[DFT (r2SCAN)] CdGePAs [#9], S(P), 1 out of 8: lattice constant a = 8.291 Å, lattice constant b = 8.321 Å, lattice constant c = 6.940 Å, mean distance from the doped site to its 4 nearest neighbours = 2.549 Å, change in volume per atom = 1.041 %
[DFT (LDA)] YGaI [#164], two-dimensional crystal, layer number N = 1: density of states within about 0.2 eV of the Fermi level = 0.252 states/eV per atom
[hybrid DFT (HSE06)] Hf5Nb4C6 [#1]: computed band gap = 0.00 eV
[hybrid DFT (HSE06)] Mo2C, (11-20) thin film, approximately 10 Å thick, with Ti on the outermost Mo sites: net moment = 0.09 μB per atom
[DFT (r2SCAN)] Ba6Mg2In [Fmmm], (100) surface, 9.1 Å film: density of states within about 0.2 eV of the Fermi level = 0.990 states/eV per atom
[r2SCAN+SOC] La2AsSe(001) [#141], film thickness 6.1 Å: surface energy = 0.64 J/m²
[MACE-MPA-0 (machine-learned potential)] Ti2Fe [#139]: energy of formation = -0.23 eV per atom
[hybrid DFT (HSE06)] Ca9Bi3N2 [#164], neutral V(Ca) (13-fold site), 28-atom cell, μ_i = μ_i(pure element) (remark: doubtful: it includes the strain energy of another functional's geometry): defect formation energy = 0.18 eV